Computed values

1. gas-phase reaction (CH3)3CNH2 → CH3C(CH3)CH3 + NH2: rev-vdW-DF2//PBE0-D3(BJ) (remark: not checked against measurements) reaction enthalpy at 298 K 346.3 kJ mol⁻¹
2. gas-phase reaction SiH3OH → SiH2O + H2: CCSD(T)//PBE0-D3(BJ) (remark: not checked against measurements) reaction enthalpy at 298 K 185.0 kJ mol⁻¹
3. vapor-phase ligand metathesis of SiH(CH₃)₃ with Zn(C₂H₅)₂ giving Si(CH₂CH₃)(CH₃)₃ and ZnH(C₂H₅): PW6B95-D3(BJ)//ωB97X-D3(BJ) (remark: not checked against measurements) enthalpy of reaction at 298 K -25.2 kJ mol⁻¹
4. the gas-phase abstraction Ru(PhEt)(chd) + OH → Ru(cyclo[C(CH2CH2)CHCHCHCHCH])(chd) + H2O, PhEt: ethylbenzene, chd: 1,3-cyclohexadiene: r²SCAN-D4//ωB97X-D3(BJ) (remark: the same calculation in ωB97M-V missed its lab check on transition metals' reaction enthalpies) enthalpy of reaction at 298 K -76.0 kJ mol⁻¹
5. the gas-phase reaction Si(OEt)4 + H2S → Si(OEt)3(SH) + EtOH: ωB97M-V//PBE0-D3(BJ) (remark: not checked against measurements) reaction enthalpy at 298 K 59.8 kJ mol⁻¹, Gibbs free energy of reaction at 298 K and 1 bar 48 kJ mol⁻¹, Gibbs free energy of reaction at 500 K and 1 bar 38 kJ mol⁻¹, Gibbs free energy of reaction at 700 K and 1 bar 28 kJ mol⁻¹
6. gas-phase reaction SnMe3(NEt2) → SnHMe3 + EtN=CHMe: PBE0-D3(BJ) (remark: not checked against measurements) reaction enthalpy at 298 K 76.5 kJ mol⁻¹, reaction entropy at 298 K and 1 bar 177 J/(mol K)
7. gas-phase reaction Al(CH2CHCH2)I2 → AlI + CH2CHCH2I: PBE0-D3(BJ) (remark: not checked against measurements) reaction enthalpy at 298 K 260.1 kJ mol⁻¹, reaction entropy at 298 K and 1 bar 152 J/(mol K)
8. the gas-phase reaction Ni(hfac)2 + H2O → Ni(OH)(hfac) + Hhfac, hfac: hexafluoroacetylacetonato: PBE0-D3(BJ) (remark: not checked against measurements; a ground state's spin is unsure) reaction enthalpy at 298 K 120.1 kJ mol⁻¹, reaction entropy at 298 K and 1 bar 60 J/(mol K)
9. gas-phase reaction Se(OEt)2 + NH3 → Se(NH2)(OEt) + EtOH: CCSD(T)//PBE0-D3(BJ) (remark: not checked against measurements) reaction enthalpy at 298 K -1.2 kJ mol⁻¹
10. the gas-phase abstraction RhCl(PF3)2 + H → Rh(PF3)2 + HCl: ωB97M-V//ωB97X-D3(BJ) (remark: this method missed its lab check on transition metals' reaction enthalpies) enthalpy of reaction at 298 K -78.5 kJ mol⁻¹, ΔGr at 1 bar and 100 °C -96.9 kJ mol⁻¹, ΔGr at 1 bar and 200 °C -102.0 kJ mol⁻¹, ΔGr at 1 bar and 300 °C -106.9 kJ mol⁻¹, ΔGr at 1 bar and 400 °C -111.6 kJ mol⁻¹
11. the gas-phase reaction Se(NEtMe)2 → SeH(NEtMe) + MeN=CHMe: PBE0-D3(BJ) (remark: not checked against measurements) reaction enthalpy at 298 K 40.8 kJ mol⁻¹, reaction entropy at 298 K and 1 bar 182 J/(mol K)
12. the gas-phase silylation NbCl5 + Si2H6 → Nb(SiH3)Cl4 + SiH3Cl: CCSD(T)//ωB97X-D3(BJ) (remark: not checked against measurements) enthalpy of reaction at 298 K 1.6 kJ mol⁻¹